Computed values

Al3Ga2N4As (R3m)
functional: PBEsol+D3(BJ)
density of electronic states g(E) within roughly 0.2 eV on either side of the Fermi level: 0.131 states/eV per atom

Mg3Zr2 (R-3m), +1% biaxial strain in the (0001) plane
functional: DFT-HSE06
density of electronic states g(E) within roughly 0.2 eV on either side of the Fermi level: 0.367 states/eV per atom
total energy per atom referenced to zero strain: 2.120 meV per atom
mean in-plane stress σ∥ (positive = tensile): 1.425 GPa

YZrIn4 (F-43m)
functional: DFT-r2SCAN
density of electronic states g(E) within roughly 0.2 eV on either side of the Fermi level: 0.484 states/eV per atom

CaPtLi2 (P4/mmm), on the lattice of CaPtAu2
functional: rev-vdW-DF2
density of electronic states g(E) within roughly 0.2 eV on either side of the Fermi level: 0.337 states/eV per atom

rock-salt VC, +3.38% shear strain between [110] and [001]
functional: DFT-r2SCAN
density of electronic states g(E) within roughly 0.2 eV on either side of the Fermi level: 0.543 states/eV per atom
average vF: 4.841 10⁵ m/s
total energy per atom referenced to zero strain: 6.655 meV per atom
stress in shear: 7.110 GPa

Au3BiTe4 (C2/m), on the lattice of Ag3BiTe4
functional: DFT-r2SCAN
density of electronic states g(E) within roughly 0.2 eV on either side of the Fermi level: 0.319 states/eV per atom

HfV3Ga2N2 (P3m1)
functional: r²SCAN+rVV10
density of electronic states g(E) within roughly 0.2 eV on either side of the Fermi level: 0.671 states/eV per atom

VNi (Pm-3m)
functional: DFT-HSE06
density of electronic states g(E) within roughly 0.2 eV on either side of the Fermi level: 0.395 states/eV per atom
spin polarization around the Fermi energy: 95.88 %
maximum atom-resolved spin moment: 1.808 μB

Cu3Ag (I4/mmm), on the lattice of Cu3In
functional: DFT-HSE06
density of electronic states g(E) within roughly 0.2 eV on either side of the Fermi level: 0.243 states/eV per atom
average vF: 13.58 10⁵ m/s

Ta2V2WMn (P4mm)
functional: HISS
density of electronic states g(E) within roughly 0.2 eV on either side of the Fermi level: 0.590 states/eV per atom

La2Pt2O3N (Fmmm)
functional: DFT-HSE06
density of electronic states g(E) within roughly 0.2 eV on either side of the Fermi level: 0.154 states/eV per atom
G_VRH: 59.51 GPa
Hill Young's modulus EH: 158.8 GPa
Poisson's ratio νH in the Hill approximation: 0.334
vL (polycrystal): 4.774 km/s
speed of sound (shear waves, polycrystal): 2.382 km/s

Ti3Mn2Fe (P4/mmm), -3% biaxial strain in the (001) plane
functional: LDA (VWN)
density of electronic states g(E) within roughly 0.2 eV on either side of the Fermi level: 0.850 states/eV per atom
maximum atom-resolved spin moment: 0.000 μB